Calculated properties

adsorbate-free Ru(0001), surface Ru atom (bonded to 9 Ru, and to 2 C of the adsorbate; level with the adsorbate-free surface's top heavy atom; one of 2 alike) beside the adsorbed product of the step Ru(EtCp)2 → C14H17Ru* + H* (Ru(EtCp)2 dissociates at a C-H bond of an ethyl's CH3), at a coverage of 0.99/nm²; r²SCAN on r²SCAN+rVV10 geometries (remark: the product may have lower forms); initial-state Bader charge of Ru (no core hole) 0.05 e; Bader atomic charge q(Ru) in the core-hole final state, hole charge counted -0.23 e
gas-phase unimolecular decomposition of the SnOCl₂ cation to SnOCl + Cl⁺; ωB97M-V//ωB97X-D3(BJ) (remark: not checked against measurements); dissociation energy (T = 0 K) 5.92 eV
N_O defect in a-Ga-Zn-O (Ga/Zn = 1/2), O site, first coordination shell in the undefected structure: 2 Ga (1.83, 1.85 Å) + 1 Zn (1.99 Å); HISS (remark: a learned potential made the glass; not checked against measurements, and a related check on crystals missed; a single hole may be bound too weakly; one site in one model); (0/+) thermodynamic transition level below the conduction band edge 2.05 eV; (−/0) thermodynamic transition level below the conduction band edge 1.93 eV; (0/+) thermodynamic transition level above the valence band edge 1.64 eV; (−/0) thermodynamic transition level above the valence band edge 1.76 eV
(Sc,Nb)-codoped HfO₂ in the non-polar Pbcn phase, with Sc on 3.12% and Nb on 3.12% of cation sites, relaxed lattice parameters and positions (zero stress), one Hf₃₀ScNbO₆₄ SQS, no configurational averaging; r²SCAN+rVV10 (remark: not checked against measurements); energy difference from the polar Pca2_1 phase, E − E(Pca2_1) 60.6 meV per formula unit
*C₂H₆ → *C₂H₅ + *H on CoSi₂(111) (Si-terminated); optB88-vdW//rev-vdW-DF2 (remark: not checked against measurements); reaction energy with each species adsorbed separately -0.07 eV
vapor-phase elimination of atomic O from VOF to give VF; PBE0-D3(BJ)//ωB97X-D3(BJ) (remark: not checked against measurements); BDE(0 K) 6.14 eV
rock salt AlN with Mg on 25% of the cation sites and Mo on 8.33% of the cation sites, stress-free, one quasi-random Al32Mg12Mo4N48 cell; PBEsol (remark: the same calculation in r2SCAN+rVV10 missed its lab check); energy above the wurtzite phase 12.7 meV per formula unit
MgO [Fm-3m], Cr on Mg's site, in its lowest form at each charge; DD-r²SCAN (remark: not checked against measurements); trace of the relaxation volume tensor for q = +1, E_F at the VBM -0.7 Å^3; relaxation volume ΔV_rel of the +1 charge state, Fermi energy at the conduction band edge 9.6 Å^3
a shorted capacitor of wurtzite AlN (0001) between VN(001) electrodes, 8 cation planes thick, rock-salt VN strained to fit the film, abrupt single-domain model, at the interface that the polarization points away from; r²SCAN+rVV10 (remark: not checked against measurements; the electrode is strained by up to 7.3%; an electrode reconstructed); distance between the film's outermost cation plane and the first electrode plane 2.86 Å; corrugation of the electrode plane nearest the film 0.81 Å; areal charge density σ of the nearer electrode half from Bader analysis 0.57 e/nm²; avg. Bader charge, outermost film N -2.23 e; signed distance from the film's outermost cation plane to its outermost nitrogen atom (outward positive) 0.67 Å
Pca2_1 ZrO₂:Y with 6.25% Y on the cation sublattice and 1.56% compensating plus 1.56% uncompensated V_O on the O sublattice, relaxed lattice parameters and positions (zero stress), one Zr₃₀Y₂O₆₂ SQS, no configurational averaging; LDA (remark: not checked against measurements); Hill average of the bulk modulus, K_H 216 GPa; shear modulus G (VRH) 96 GPa
isolated Ca⁰–Hg⁰ atom pair, lowest-energy state found, with respect to the isolated atoms; scalar-relativistic LDA (remark: not checked against measurements); interaction potential at an internuclear distance of 0.3 Å 9103.6 eV; interaction potential at an internuclear distance of 0.35 Å 6117.2 eV; interaction potential at an internuclear distance of 0.4 Å 4218.6 eV; interaction potential at an internuclear distance of 0.45 Å 2983.7 eV; interaction potential at an internuclear distance of 0.5 Å 2169.1 eV; interaction potential at an internuclear distance of 0.6 Å 1223.9 eV
m-ZrO₂(1̄11) hydroxylated with 4.5 bridging OH nm⁻², reaction [C5H7O2]* + Ru(tmm)(CO)3 → [C5H7O2]Ru(tmm)(CO)2* + CO (Ru(tmm)(CO)3 = tricarbonyl(trimethylenemethane)ruthenium) at a full inhibitor layer of acetylacetone (enol) (bound by Hacac + OH* → C5H7O2* + H2O; 3.0 per nm²), less one molecule per cell,, cell footprint 1.33 nm²; HSE06-D3(BJ)//r²SCAN+rVV10 (remark: not checked against measurements; from a constrained structure, not a true saddle; the reference layer relaxed to a lower form); transition-state level, with the zero of energy at the separated reactants 1.67 eV; activation energy from the adsorbed state 2.34 eV
gas-phase reaction MoCp(allyl)(CO)2 + H2 → MoCpH(CO)2 + propene; transition-state theory on ωB97M-V//PBE0-D3(BJ) (remark: not checked against measurements; oxidative addition wasn't searched); log10 k_eff (s⁻¹) per molecule at 100 Pa co-reactant pressure and 200 °C -19.3; log10 k_eff (s⁻¹) per molecule at 100 Pa co-reactant pressure and 300 °C -15.2; log10 k_eff (s⁻¹) per molecule at 100 Pa co-reactant pressure and 400 °C -12.3
amorphous AlF₃ (a-AlF₃), ligand transfer F* + Hhfac → hfac* + HF, which hands hfac to a top Al atom (originally bonded to 5 F), simulation cell with a 1.39 nm² cross-section parallel to the surface; r²SCAN+rVV10 (remark: this method missed its lab check on barriers; a higher saddle may lie on the way; a lower path may exist; one site of one small amorphous model; the barrier may be largely the molecule's release from another site); activation barrier relative to the adsorbed state 1.68 eV; relative energy of the transition state, with the separated reactants as zero -0.13 eV; reverse barrier from the adsorbed products 0.07 eV
amorphous InGaZnO4, O atom (bonded to 2 In, 1 Ga and 1 Zn; 3.87 Å from the defect) at an O vacancy holding one H (charge +1; as H on metal; the missing O was bonded to 1 In, 1 Ga and 1 Zn; nearest metals Ga at 1.8 Å, Zn at 2.1 Å, In at 2.4 Å, Zn at 3.0 Å and Ga at 3.5 Å); LAK on r²SCAN geometries (remark: such values missed their lab check; a learned potential made the glass; includes a lasting rearrangement of the glass); ¹⁷O quadrupole coupling C_Q (eQV_zz/h) -2.29 MHz
isolated N⁰–Ni⁰ atom pair, vs. E_cm, classical scattering on the repulsive part of V(r), lowest state found; scalar-relativistic MP2 (remark: not checked against measurements; far from CCSD(T), as second order isn't enough); diffusion cross section at 100 eV 1.89 Å²; diffusion cross section at 300 eV 1.11 Å²; diffusion cross section at 1000 eV 0.558 Å²; diffusion cross section at 3000 eV 0.237 Å²